1. Ti4W3IrSi8 (Pm), at 12 GPa: PET-OMAD-S (machine-learned potential) V/N 13.3 A^3/atom
2. alpha-gallium(III) fluoride, lattice parameters set to AlF₃ values: PW91 theoretical band-gap energy 5.38 eV; vs experiment: unstrained GaF3 (R-3c): band gap = 9.8 eV